Q: What does MACE-MPA-0 (machine-learned potential) give for CaMnS2O8 (space group C2/m)?
A: The K0 is 57 GPa.

Task: estimate the SevenNet-l3i5+D3(BJ) (machine-learned potential) result for In7P5As2 (space group R3m).
Answer: K0 65 GPa

In experiments on TeO2 (P41212), the bulk modulus is 46 GPa.
Q: What does DFT (PBEsol) give for TeO2 (space group P212121)?
A: The K0 is 25 GPa.

Q: What does MACE-MPA-0 (machine-learned potential) give for HfAu2Zn (space group P4/mmm)?
A: The K0 is 117 GPa.